Simulation summary

HSE06 hybrid DFT gives titanium nickel gallium carbide (Ti4NiGaC2) (space group P-6m2, #187) a formation energy from the elements of -0.74 eV atom⁻¹. r²SCAN+rVV10 predicts that the Ti-W-Au compound Ti3W3Au2 (space group R32, #155) has a formation energy from the elements of -0.07 eV atom⁻¹. r²SCAN+SOC predicts that Bi1 Ga1 In4 P4 (space group Imm2, #44) has a formation energy from the elements of -0.26 eV atom⁻¹. PET-OMat-S (machine-learned potential) predicts that BaSr3Au4Sb4 (space group C2/m) has a formation energy from the elements of -0.89 eV atom⁻¹. r2SCAN meta-GGA gives vanadium niobium molybdenum phosphide (VNbMoP3) (space group R3, #146) a formation energy from the elements of -0.87 eV atom⁻¹. PET-OMat-S (machine-learned potential) gives the Ir-Rh-Sn compound IrRhSn4 (space group P4/mmm, #123) a formation energy from the elements of -0.36 eV atom⁻¹. r2SCAN meta-GGA gives sodium lithium titanium fluoride (NaLiTiF6) (space group P312, #149) a formation energy from the elements of -3.47 eV atom⁻¹. HSE06 hybrid DFT predicts that At1 S1 Y1 (space group P2_1/m, #11) has a formation energy from the elements of -2.05 eV atom⁻¹. MACE-MPA-0 (machine-learned potential) predicts that lead bismuth niobium oxide (Pb2BiNbO6) (space group C2/m, #12) has a formation energy from the elements of -1.79 eV atom⁻¹. r2SCAN meta-GGA predicts that the In-Y-Al compound InYAl (space group P6_3/mmc, #194) has a formation energy from the elements of -0.54 eV atom⁻¹. RPA@PBEsol gives chromium iron cobalt silicide (CrFeCoSi) (space group F-43m, #216) (remark: doubtful: it includes the strain energy of another functional's geometry) a formation energy from the elements of -0.18 eV atom⁻¹. HSE06 hybrid DFT gives Cd3 Mg2 S4 Se1 (space group R3m, #160) a formation energy from the elements of -1.08 eV atom⁻¹. DFT (PBEsol) gives Pb2CGe (space group P63mc) a formation energy from the elements of 1.05 eV atom⁻¹. DFT (PBEsol) gives Al1 Ga1 P1 Sb1 (space group I2_12_12_1, #24) a formation energy from the elements of -0.24 eV atom⁻¹. r2SCAN meta-GGA predicts that the Y-Ag-Au compound Y2AgAu (space group Fm-3m, #225) (remark: doubtful: it includes the strain energy of another functional's geometry) has a formation energy from the elements of -0.66 eV atom⁻¹. RPA@r²SCAN gives the W-Co-Cu compound WCo2Cu (space group I4/mmm, #139) a formation energy from the elements of 0.15 eV atom⁻¹. DFT-LDA gives silver cadmium gallium selenide (AgCd2GaSe4) (space group I-4, #82) (remark: doubtful: it includes the strain energy of another functional's geometry) a formation energy from the elements of -0.44 eV atom⁻¹. r2SCAN meta-GGA gives Tl3In2Cl2Br3 (space group Cm) a formation energy from the elements of -1.00 eV atom⁻¹. DFT (PBEsol) gives rubidium lead iodide (RbPbI3) (space group I4/mcm, #140) a formation energy from the elements of -1.14 eV atom⁻¹. DFT (PBEsol) gives Cl1 F3 H2 Na2 (space group Pm, #6) a formation energy from the elements of -1.99 eV atom⁻¹. vdW-DF-C09 predicts that the Zr-In compound Zr2In (space group P6_3/mmc, #194) has a formation energy from the elements of -0.29 eV atom⁻¹. DFT (PBEsol) gives calcium strontium hafnium oxide (Ca2SrHf2O7) (space group I4/mmm, #139) a formation energy from the elements of -3.26 eV atom⁻¹. AM05 gives Cu2 S3 Se1 Sn1 Zn1 (space group P1, #1) a formation energy from the elements of -0.41 eV atom⁻¹. DFT (PBEsol) predicts that Br3 F1 K2 V1 (space group Immm, #71) (remark: not the ground state) has a formation energy from the elements of -1.72 eV atom⁻¹.